First-principles data

Compound	Symmetry	System	Functional	Remark	Result
orthorhombic BiSbO2I2	Pmma	-	r2SCAN+D4	or more	effective electron mass mn* in the direction of largest mass 50 m₀
monoclinic Li2SnO2	P2_1/m	-	r2SCAN+rVV10	-	static k value 11.6
hexagonal RbNaSn2P2	P-6m2	-	optB88-vdW	-	magnetic moment per atom 0.00 μ_B/atom
monoclinic Ta2O3BrCl3	C2/m	-	r2SCAN+D4	-	static k value 23.6
cubic KMnCl3	-	-	r2SCAN+U+rVV10	-	electron density-of-states effective mass 1.89 m₀; minimum interband spacing to the next-higher band over near-edge electron states 0.15 eV; electron effective mass in the lightest direction 0.94 m₀; effective electron mass mn* in the direction of largest mass 0.94 m₀; CB to CB+1 separation ΔE at the CBM k-point 0.25 eV; valence-band DOS effective mass 12.75 m₀
NaBa2Nb3O10	I-4m2	-	HSE06	-	computed minimum vertical gap between the valence and conduction bands 3.20 eV
orthorhombic ZrIrPt	Pnma	wavelength: 450, thickness: 10	PBEsol	-	smallest principal value of ħω_p 2.75 eV; reflectivity at 450 nm 54 %; LSPR quality factor −ε′/ε″ (λ = 450 nm) 0.00; CIELAB L* 80; a* 0.00; color coordinate b* 2
tetragonal AgGa3As2Se2	P-4m2	-	r2SCAN+rVV10	-	computed Kane energy EP of the lowest direct interband transition 4.94 eV